First-principles data

compound & space group & case & theory & remark & result \\
\hline
C$_{2}$H$_{2}$(ads) → CHC(ads) + H(ads) on the Rh(111) surface & - & - & RPBE//rev-vdW-DF2 & not checked against measurements & reaction energy relative to isolated adsorbed species, without coadsorbate interactions 0.39 eV \\
beta-Si3N4 & P63/m & Al on Si's site next to interstitial O, in its lowest form at each charge & DD-r2SCAN & not checked against measurements & (0/−) level relative to the valence band maximum 1.17 eV; pressure dependence of the (0/-1) level above E$_{V}$, d(E$_{T}$ − E$_{V}$)/dP -1 meV/GPa; pressure dependence of the (0/-1) level depth below E$_{C}$, d(E$_{C}$ − E$_{T}$)/dP 15 meV/GPa \\
amorphous In-Ga-Zn oxide (In:Ga:Zn = 2:1:1) & - & In atom (bonded to 6 O; 2.69 Å from the defect) at interstitial H (charge -1; as a hydroxyl; nearest metals Zn at 2.3 Å, In at 2.6 Å, In at 2.7 Å, In at 3.0 Å and In at 3.0 Å) & HSE06 on r2SCAN geometries & such values missed their lab check, which had only other elements; a learned potential made the glass; it may ionize in a larger cell; metals trap two of the electrons, and in HSE06 such forms are almost never as stable as charge +1; the sign means little, as η is near 1 & ¹¹⁵In quadrupolar coupling constant C_Q -128 MHz \\
alpha-Al2O3 & R-3c & Hf on Al's site, charge 0, spin 1/2, about C3 symmetry, nucleus: Al with 6 O at 1.86 to 2.00 Å, 2.78 Å from the atom with the most spin & DD-PBE0 on HSE06 geometries & the isotropic part lacks core polarization & a$_{iso}$(²⁷Al) -5.92 MHz; ²⁷Al anisotropic hyperfine constant b (A∥ = a + 2b) 1.09 MHz \\
Mg-doped zinc-blende ZnO (4.17% of cations replaced) & - & relaxed lattice parameters and positions (zero stress), one Zn$_{46}$Mg$_{2}$O$_{48}$ SQS, no configurational averaging & r2SCAN & the same calculation in HSE06 missed its lab check & calculated band-gap energy (counting any defect levels) 1.2 eV \\
NiSi$_{2}$ & Fm-3m & exchange of a host Ni atom with a neighboring Ni vacancy, d = 3.81 Å, Δ(x, y, z) = (0, 0.5, 0.5) in fractional coordinates & PBEsol + a wind-force scattering model & the same calculation in r2SCAN missed its lab check; the real crystal may never be dilute in its defects; may depend on the cell's size; its sign is often wrong in transition metals; the jump passes through an intermediate minimum & electron-wind coefficient K = Z*$_{wind}$ ρ for current along the jump (negative for a push along the electron flow) -222 μΩ·cm \\
gaseous SnClI & - & name: chloroiodotin & ωB97M-V//ωB97X-D3(BJ) & not checked against measurements; probably a little low, as the bonds to iodine come out too short & vertical electron affinity 1.53 eV; vertical detachment energy of the anion 1.87 eV \\
zinc-blende InSb & F-43m & Mo on In's site, with the pure elements as reservoirs & HSE06 & an unsure finite-size correction; a hybrid suits this metal reservoir poorly; not checked against measurements & formation energy (E$_{F}$ = E$_{g}$/2) 2.70 eV; equilibrium charge state for a mid-gap Fermi level 1 e; defect formation energy ΔH$_{D}$,q (q = +1, E$_{F}$ = E$_{V}$) 2.52 eV; defect formation energy ΔH$_{D}$,q (q = 0, E$_{F}$ = E$_{V}$) 2.85 eV \\